Formula & Space group & Case & Theory & Remark & Result \\
\hline
Sc$_{4}$Pt$_{2}$AgCu & R$\bar{3}$m & neutral missing Pt atom (V$_\text{Pt}$), 32-atom cell, chemical potentials of the pure elements & hybrid DFT (HSE06) & doubtful: it includes the strain energy of another functional's geometry & ΔE$_{f}$ 3.64 eV \\
RaSr$_{2}$F$_{6}$ & I4/mmm & (1 0 0) surface plane, film 8.4 angstroms in thickness & r2SCAN+rVV10 & - & VBM depth below vacuum 6.78 eV \\
LaH2Cl & R-3m & - & r2SCAN+D3(BJ) & - & atomic volume 17.3 Å^3/atom \\
KTcCl$_{3}$ & Cc & S on the Cl site (S$_\text{Cl}$) (site 1 of 6), 1 out of 24 & DFT (LDA) & - & total spin magnetic moment of the cell 1 Bohr magnetons; largest local spin magnetic moment μ$_{spin}$ 0.441 Bohr magnetons \\
Rb4KF5 & I4/m & (001) surface, 11.1 Å film & DFT (r2SCAN) & - & surface energy σ 0.19 J/m2 \\
LaCoSb$_{2}$ & P4/nmm & (1 0 0) surface plane, film 6.5 angstroms in thickness & PBEsol+DMFT & - & largest paramagnetic-state d-shell local moment at long times 0.835 Bohr magnetons; largest instantaneous d-shell magnetic moment 1.617 Bohr magnetons; effective mass enhancement 1.869 \\
Li$_{3}$PS$_{3}$O & Cm & - & DFT-PBEsol & - & average electronic part of the relative permittivity 4.155; direction-averaged n(0) 2.038 \\
VCu$_{2}$ & I4/mmm & (1 0 1) surface plane, film 9.8 angstroms in thickness & PET-OMat-S (machine-learned potential) & - & surface energy σ 2.04 J/m2 \\
Nb$_{6}$Mo & C2/m & - & DFT (r2SCAN) & - & cell parameter a 10.38 angstrom; lattice parameter b 3.272 angstrom; lattice parameter c 7.340 angstrom; mass density 8.793 g cm⁻³; avg. NN distance r$_{NN}$ 2.795 angstrom; β (conventional cell) 98.24 ° \\
Mo6IrCu & Pm-3 & Ag substituting for Cu, 1 in 4 & GAM & - & substitution energy 1.24 eV \\
FeNiZn2 & P4/mmm & (110) surface, 5.5 Å film & r2SCAN+rVV10 & - & calculated band gap 0.00 eV \\
ordered Sn$_{0.25}$Si$_{0.75}$ & P1 & - & BEEF-vdW & - & strong-absorption edge at α = 10 × 10⁴ cm⁻¹ 1.416 eV; optical reflectance for 589 nm light 59.18 %; refractive index n (λ = 589 nm) 6.128; extinction coefficient κ (λ = 589 nm) 3.040; refractive index n (λ = 193 nm) 0.720; extinction coefficient κ (λ = 193 nm) 2.539 \\
MgRuSi$_{4}$ & Fmmm & neutral Si antisite on the Ru site (Si$_\text{Ru}$), 24-atom cell, chemical potentials of the pure elements & PET-OMat-S (machine-learned potential) & - & ΔE$_{f}$ 4.28 eV \\
ZrTaV2Ge2 & P4mm & neutral Zr interstitial, 24-atom cell & mBEEF & - & N(E) within ~0.4 eV of E$_{F}$ 0.563 states/eV per atom \\
SrMgTiPt$_{2}$ & I$\bar{4}$m2 & (1 0 0) surface plane, film 8.5 angstroms in thickness & r2SCAN+SOC & - & N(E) within ~0.2 eV of E$_{F}$ 0.943 states/eV per atom \\
cesium tetrafluoroantimonate(III) (CsSbF$_{4}$) & C2 & - & HSE03 & - & calculated band gap 5.46 eV \\